Computed values

[r2SCAN + SOC] lanthanum bismuth oxide LaBiO4 (space group C2/c, monoclinic), electron transport: Seebeck coefficient S at T = 900 K and doping concentration 1e+18 cm⁻³ = -542 μV/K, Seebeck coefficient S at T = 900 K and doping concentration 1e+19 cm⁻³ = -346 μV/K, Seebeck coefficient S at T = 900 K and doping concentration 1e+20 cm⁻³ = -165 μV/K, Seebeck coefficient S at T = 900 K and doping concentration 1e+21 cm⁻³ = -51 μV/K
[HSE06 + SOC] LiBaBS3 (space group P21/c), electrons: Seebeck coefficient S at T = 900 K and doping concentration 1e+18 cm⁻³ = -607 μV/K, Seebeck coefficient S at T = 900 K and doping concentration 1e+19 cm⁻³ = -409 μV/K, Seebeck coefficient S at T = 900 K and doping concentration 1e+20 cm⁻³ = -220 μV/K, Seebeck coefficient S at T = 900 K and doping concentration 1e+21 cm⁻³ = -87 μV/K
[HSE06 + SOC] barium calcium gallium phosphide Ba2CaGa2P4 (space group C2/m, monoclinic), valence-band holes: Seebeck coefficient S at T = 900 K and doping concentration 1e+18 cm⁻³ = 110 μV/K, Seebeck coefficient S at T = 900 K and doping concentration 1e+19 cm⁻³ = 508 μV/K, Seebeck coefficient S at T = 900 K and doping concentration 1e+20 cm⁻³ = 331 μV/K, Seebeck coefficient S at T = 900 K and doping concentration 1e+21 cm⁻³ = 138 μV/K
[r2SCAN + SOC] LuIrSi (space group Pnma), electrons (remark: The undoped crystal's own electrons and holes change the coefficient by 10 μV/K or more up to 10²¹ per cm³ at 300 K, up to 10²¹ at 600 K and up to 10²¹ at 900 K, and the second set's often at heavier doping and lower temperature too. Those values hang on the overlap, and on giving electrons and holes the same relaxation time. HSE06 gives these bands no gap): Seebeck coefficient S at T = 900 K and doping concentration 1e+18 cm⁻³ = -12 μV/K, Seebeck coefficient S at T = 900 K and doping concentration 1e+19 cm⁻³ = -12 μV/K, Seebeck coefficient S at T = 900 K and doping concentration 1e+20 cm⁻³ = -12 μV/K, Seebeck coefficient S at T = 900 K and doping concentration 1e+21 cm⁻³ = -13 μV/K